DFT results

[WC] ScInGa2O6 in R3 (remark: doubtful: it includes the strain energy of another functional's geometry): ΔEf = -2.22 eV atom⁻¹
[PBE+D3(BJ)] ordered Sb2S1.5Te1.5 in C2/m, -1.5% equibiaxial strain in (100): longest Sb bond length in the first coordination shell = 3.055 angstrom, lattice strain perpendicular to the (100) planes = 1.451 %